{"compound": "MgZnO2", "space_group": "C2/m", "method": "PBEsol", "energy of formation [eV/atom]": -2.07}
{"compound": "In₅P₂Sb₃", "space_group": "Imm2", "method": "LDA", "energy of formation [eV/atom]": -0.11}
{"compound": "In₂PSb", "space_group": "R3m", "method": "PBEsol", "energy of formation [eV/atom]": -0.09}
{"compound": "Mn₂PtNi₉", "space_group": "P4/mmm", "method": "MACE-MPA-0 (machine-learned potential)", "energy of formation [eV/atom]": -0.10}
{"compound": "TaNbC₂", "space_group": "P6̄m2", "method": "PET-OMAD-S (machine-learned potential)", "energy of formation [eV/atom]": -0.26}
{"compound": "In3Al3Sb2PAs3", "space_group": "P31m", "method": "PBE", "remark": "doubtful: it includes the strain energy of another functional's geometry", "energy of formation [eV/atom]": -0.27}
{"compound": "Zn₂Hg₂S₃Se", "space_group": "Pmm2", "method": "PBEsol+D3(BJ)", "remark": "doubtful: it includes the strain energy of another functional's geometry", "energy of formation [eV/atom]": -0.47}
{"compound": "BiSbTe₃", "space_group": "R3m", "method": "optB86b-vdW", "remark": "doubtful: it includes the strain energy of another functional's geometry", "energy of formation [eV/atom]": -0.17}